Calculated properties

Formula  Space group  Functional  Elastic stiffness constant C11 [GPa]  Elastic stiffness constant C12 [GPa]  Elastic stiffness constant C13 [GPa]  Elastic stiffness constant C33 [GPa]  Elastic stiffness constant C44 [GPa]  Elastic stiffness constant C66 [GPa]
Ti8Pd3Ag  P4/mmm  r2SCAN  226  86.7  126  157  86.6  61.3